Si vacancy containing 3 H atoms close to the interface between Si₃N₄ and the underlying Si(001), 3.8 Å into the Si from interface 1 | DFT-r2SCAN (remark: one site in one model; the defect moves or rebonds away from this site; includes a wider rearrangement of the stack; not checked against measurements) | binding energy (positive if bound) relative to 3 separate atoms of interstitial H 8.5 Å into the Si (Fermi level at the CBM of Si) 5.96 eV